Calculated properties

## amorphous form of InGaZnO4, Ga atom (bonded to 5 O; 3.99 Å from the defect) at an O vacancy holding two H (charge 0; as two H on metals; the missing O was bonded to 1 Ga and 3 Zn; nearest metals Zn at 1.7 Å, Zn at 1.9 Å, Zn at 2.5 Å, Ga at 3.1 Å and In at 3.4 Å)
r²SCAN results
remark: not checked against measurements; a learned potential made the glass; with the core hole its sign may differ
initial-state Ga 1s binding energy relative to the average for gallium in the defect-free film: 0.06 eV
ΔE_B(Ga 1s, initial state) with respect to the same site in the defect-free cell: -0.05 eV

## a-InGaZnO (In:Ga:Zn = 2:3:1), Ga atom (bonded to 4 O; 3.73 Å from the defect) at an O vacancy holding two H (charge 0; as two H on metals; the missing O was bonded to 2 In, 1 Ga and 1 Zn; nearest metals In at 1.8 Å, Ga at 2.1 Å, Zn at 2.4 Å, In at 2.4 Å and In at 3.4 Å)
r²SCAN results
remark: not checked against measurements; a learned potential made the glass; with the core hole its sign may differ
initial-state Ga 1s binding energy relative to the average for gallium in the defect-free film: -0.20 eV
ΔE_B(Ga 1s, initial state) with respect to the same site in the defect-free cell: -0.03 eV

## a-InGaZnO (In:Ga:Zn = 4:2:3), Ga atom (neighbours O at 1.81, 1.83, 1.84 and 1.90 Å; nearest metal Zn at 3.05 Å), undefected host, quenched structure no. 1
r²SCAN results
remark: not checked against measurements; a learned potential made the glass
initial-state Ga 1s binding energy relative to the average for gallium in the defect-free film: -0.34 eV

## amorphous Ga-Zn-O with Ga:Zn = 1:1, Ga atom (neighbours O at 1.80, 1.83, 1.85 and 1.86 Å; nearest metal Zn at 2.89 Å), undefected host, quenched structure no. 1
r²SCAN results
remark: not checked against measurements; a learned potential made the glass
initial-state Ga 1s binding energy relative to the average for gallium in the defect-free film: -0.39 eV

## amorphous In-Ga-Zn oxide (In:Ga:Zn = 3:2:1), Ga atom (bonded to 4 O; 2.83 Å from the defect) at an O vacancy (charge 0; the missing O was bonded to 2 In and 1 Zn; nearest metals In at 1.6 Å, In at 2.3 Å, Ga at 2.8 Å, Zn at 2.9 Å and Ga at 3.4 Å)
r²SCAN results
remark: not checked against measurements; a learned potential made the glass; with the core hole its sign may differ
initial-state Ga 1s binding energy relative to the average for gallium in the defect-free film: 0.11 eV
ΔE_B(Ga 1s, initial state) with respect to the same site in the defect-free cell: -0.05 eV

## amorphous form of Ga2O3, Ga atom (bonded to 5 O; 3.99 Å from the defect) at an O vacancy (charge 0; the missing O was bonded to 4 Ga; nearest metals Ga at 1.4 Å, Ga at 2.0 Å, Ga at 2.1 Å, Ga at 2.2 Å and Ga at 3.4 Å)
r²SCAN results
remark: not checked against measurements; a learned potential made the glass; with the core hole its sign may differ
initial-state Ga 1s binding energy relative to the average for gallium in the defect-free film: 0.28 eV
ΔE_B(Ga 1s, initial state) with respect to the same site in the defect-free cell: 0.12 eV

## amorphous In-Ga-O with In:Ga = 1:1, Ga atom (bonded to 4 O; 3.22 Å from the defect) at an O vacancy (charge 0; the missing O was bonded to 3 In; nearest metals In at 1.8 Å, In at 2.0 Å, In at 2.0 Å, Ga at 3.2 Å and In at 3.6 Å)
r²SCAN results
remark: not checked against measurements; a learned potential made the glass; with the core hole its sign may differ
initial-state Ga 1s binding energy relative to the average for gallium in the defect-free film: 0.31 eV
ΔE_B(Ga 1s, initial state) with respect to the same site in the defect-free cell: 0.06 eV

## amorphous Ga-Zn-O with Ga:Zn = 5:1, Ga atom (bonded to 5 O; to 4 O without the defect; 3.09 Å from the defect) at interstitial H (charge +1; as a hydroxyl; nearest metals Ga at 2.3 Å, Ga at 2.4 Å, Ga at 2.5 Å, Ga at 2.5 Å and Ga at 3.1 Å)
r²SCAN results
remark: not checked against measurements; a learned potential made the glass; without the cell's charged background, about 0.2 eV higher per unit of positive charge; with the core hole its sign may differ
initial-state Ga 1s binding energy relative to the average for gallium in the defect-free film: 0.13 eV
ΔE_B(Ga 1s, initial state) with respect to the same site in the defect-free cell: -0.06 eV

## amorphous In-Ga-O with In:Ga = 1:2, Ga atom (bonded to 4 O; to 5 O without the defect; 2.17 Å from the defect) at an O vacancy holding two H (charge +2; as one H on metal and a hydroxyl; the missing O was bonded to 4 Ga; nearest metals Ga at 1.8 Å, Ga at 2.0 Å, Ga at 2.2 Å, Ga at 2.2 Å and Ga at 3.3 Å)
r²SCAN results
remark: not checked against measurements; a learned potential made the glass; without the cell's charged background, about 0.2 eV higher per unit of positive charge; with the core hole its sign may differ
initial-state Ga 1s binding energy relative to the average for gallium in the defect-free film: 0.17 eV
ΔE_B(Ga 1s, initial state) with respect to the same site in the defect-free cell: 0.46 eV

## amorphous In-Ga-Zn oxide (In:Ga:Zn = 1:3:2), Ga atom (bonded to 4 O; 2.38 Å from the defect) at interstitial H (charge -1; as a hydroxyl; nearest metals Ga at 2.4 Å, Ga at 2.4 Å, In at 2.6 Å, In at 2.6 Å and Ga at 3.0 Å)
r²SCAN results
remark: not checked against measurements; a learned potential made the glass; it may ionize in a larger cell; metals trap two of the electrons, and in HSE06 such forms are almost never as stable as charge +1; without the cell's charged background, about 0.2 eV higher per unit of positive charge; with the core hole its sign may differ
initial-state Ga 1s binding energy relative to the average for gallium in the defect-free film: -0.09 eV
ΔE_B(Ga 1s, initial state) with respect to the same site in the defect-free cell: -0.02 eV

## amorphous In-Ga-Zn oxide (In:Ga:Zn = 1:4:1), Ga atom (bonded to 4 O; 3.68 Å from the defect) at an O vacancy holding one H (charge +1; as H on metal; the missing O was bonded to 3 Ga; nearest metals Ga at 1.8 Å, Ga at 2.0 Å, Ga at 2.1 Å, Ga at 2.8 Å and Ga at 3.4 Å)
r²SCAN results
remark: not checked against measurements; a learned potential made the glass; without the cell's charged background, about 0.2 eV higher per unit of positive charge; with the core hole its sign may differ
initial-state Ga 1s binding energy relative to the average for gallium in the defect-free film: 0.04 eV
ΔE_B(Ga 1s, initial state) with respect to the same site in the defect-free cell: 0.03 eV

## amorphous In-Ga-Zn oxide (In:Ga:Zn = 1:1:4), Ga atom (neighbours O at 1.83, 1.84 and 1.84 Å; H at 1.65 Å; nearest metal Zn at 2.88 Å; 1.65 Å from the defect) at an O vacancy holding one H (charge -1; as H on metal; the missing O was bonded to 1 Ga and 2 Zn; nearest metals Ga at 1.9 Å, Zn at 2.0 Å, Zn at 2.5 Å, Zn at 3.5 Å and Zn at 3.6 Å)
r²SCAN results
remark: not checked against measurements; a learned potential made the glass; metals trap two of the electrons, and in HSE06 such forms are almost never as stable as charge +1; includes a lasting rearrangement of the glass; without the cell's charged background, about 0.2 eV higher per unit of positive charge; with the core hole its sign may differ
initial-state Ga 1s binding energy relative to the average for gallium in the defect-free film: 0.35 eV
ΔE_B(Ga 1s, initial state) with respect to the same site in the defect-free cell: 0.88 eV

## amorphous Ga-Zn-O with Ga:Zn = 1:5, Ga atom (bonded to 4 O; 3.73 Å from the defect) at an O vacancy holding one H (charge -1; as H on metal; the missing O was bonded to 4 Zn; nearest metals Zn at 1.4 Å, Zn at 1.6 Å, Zn at 1.8 Å, Zn at 2.2 Å and Zn at 3.6 Å)
r²SCAN results
remark: not checked against measurements; a learned potential made the glass; metals trap two of the electrons, and in HSE06 such forms are almost never as stable as charge +1; without the cell's charged background, about 0.2 eV higher per unit of positive charge; with the core hole its sign may differ
initial-state Ga 1s binding energy relative to the average for gallium in the defect-free film: -0.10 eV
ΔE_B(Ga 1s, initial state) with respect to the same site in the defect-free cell: -0.09 eV

## amorphous Ga-Zn-O with Ga:Zn = 2:1, Ga atom (bonded to 4 O; 3.32 Å from the defect) at an O vacancy holding one H (charge +1; as H on metal; the missing O was bonded to 2 Ga and 2 Zn; nearest metals Ga at 1.8 Å, Zn at 2.1 Å, Ga at 2.4 Å, Zn at 2.6 Å and Ga at 3.4 Å)
r²SCAN results
remark: not checked against measurements; a learned potential made the glass; without the cell's charged background, about 0.2 eV higher per unit of positive charge; with the core hole its sign may differ
initial-state Ga 1s binding energy relative to the average for gallium in the defect-free film: 0.33 eV
ΔE_B(Ga 1s, initial state) with respect to the same site in the defect-free cell: 0.08 eV

## a-InGaZnO (In:Ga:Zn = 1:2:1), Ga atom (neighbours O at 1.82, 1.82, 1.85 and 1.90 Å; nearest metal Zn at 2.70 Å; 3.07 Å from the defect) at interstitial H (charge +1; as a hydroxyl; nearest metals Zn at 2.4 Å, Zn at 2.5 Å, Zn at 2.7 Å, Ga at 3.1 Å and Ga at 3.1 Å)
r²SCAN results
remark: not checked against measurements; a learned potential made the glass; without the cell's charged background, about 0.2 eV higher per unit of positive charge; with the core hole its sign may differ
initial-state Ga 1s binding energy relative to the average for gallium in the defect-free film: -0.15 eV
ΔE_B(Ga 1s, initial state) with respect to the same site in the defect-free cell: 0.25 eV

## amorphous In-Ga-Zn oxide (In:Ga:Zn = 1:1:2), Ga atom (with a share of the trapped electrons; neighbours O at 1.84, 1.86 and 1.90 Å; nearest metal Zn at 2.55 Å; 1.73 Å from the defect) at an O vacancy (charge 0; the missing O was bonded to 1 In, 1 Ga and 2 Zn; nearest metals Ga at 1.7 Å, Zn at 1.7 Å, In at 1.8 Å, Zn at 2.3 Å and In at 3.4 Å)
r²SCAN results
remark: not checked against measurements; a learned potential made the glass; with the core hole its sign may differ
initial-state Ga 1s binding energy relative to the average for gallium in the defect-free film: 0.05 eV
ΔE_B(Ga 1s, initial state) with respect to the same site in the defect-free cell: 0.25 eV

## amorphous In-Ga-O with In:Ga = 3:1, Ga atom (neighbours O at 1.88, 1.92, 1.94 and 2.11 Å; H at 1.67 Å; nearest metal In at 3.00 Å; 1.67 Å from the defect) at an O vacancy holding one H (charge -1; as H on metal; the missing O was bonded to 3 In and 1 Ga; nearest metals In at 2.0 Å, Ga at 2.1 Å, In at 2.5 Å, In at 3.3 Å and In at 3.6 Å)
r²SCAN results
remark: not checked against measurements; a learned potential made the glass; it may ionize in a larger cell; metals trap two of the electrons, and in HSE06 such forms are almost never as stable as charge +1; includes a lasting rearrangement of the glass; without the cell's charged background, about 0.2 eV higher per unit of positive charge; with the core hole its sign may differ
initial-state Ga 1s binding energy relative to the average for gallium in the defect-free film: 0.46 eV
ΔE_B(Ga 1s, initial state) with respect to the same site in the defect-free cell: 0.07 eV

## a-InGaZnO (In:Ga:Zn = 2:1:1), Ga atom (bonded to 5 O; to 4 O without the defect; 2.38 Å from the defect) at interstitial H (charge +1; as a hydroxyl; nearest metals Ga at 2.4 Å, In at 2.7 Å, In at 2.8 Å, Ga at 2.9 Å and Zn at 3.0 Å)
r²SCAN results
remark: not checked against measurements; a learned potential made the glass; without the cell's charged background, about 0.2 eV higher per unit of positive charge; with the core hole its sign may differ
initial-state Ga 1s binding energy relative to the average for gallium in the defect-free film: 0.53 eV
ΔE_B(Ga 1s, initial state) with respect to the same site in the defect-free cell: 0.30 eV

## a-InGaZnO (In:Ga:Zn = 3:1:2), Ga atom (bonded to 4 O; 3.87 Å from the defect) at interstitial H (charge +1; as a hydroxyl; nearest metals Zn at 2.3 Å, Zn at 2.3 Å, In at 2.6 Å, In at 2.9 Å and In at 3.0 Å)
r²SCAN results
remark: not checked against measurements; a learned potential made the glass; without the cell's charged background, about 0.2 eV higher per unit of positive charge; with the core hole its sign may differ
initial-state Ga 1s binding energy relative to the average for gallium in the defect-free film: 0.37 eV
ΔE_B(Ga 1s, initial state) with respect to the same site in the defect-free cell: 0.16 eV

## amorphous In-Ga oxide (In:Ga = 2:1), Ga atom (bonded to 4 O; 2.57 Å from the defect) at an O vacancy (charge 0; the missing O was bonded to 2 In and 1 Ga; nearest metals In at 1.7 Å, In at 1.7 Å, Ga at 2.6 Å, Ga at 3.1 Å and Ga at 3.3 Å)
r²SCAN results
remark: not checked against measurements; a learned potential made the glass; it may ionize in a larger cell; with the core hole its sign may differ
initial-state Ga 1s binding energy relative to the average for gallium in the defect-free film: -0.46 eV
ΔE_B(Ga 1s, initial state) with respect to the same site in the defect-free cell: -0.18 eV